First-principles data

Crystal; Symmetry; Method; Bulk modulus B0 [GPa]
Pt4Sc3InO14; No. 166; DFT (r2SCAN); 225
Hf3TaRu4; No. 229; DFT (r2SCAN); 225
Mg14InPb; No. 123; DFT (r2SCAN); 41
MgHfB3; No. 166; DFT (r2SCAN); 159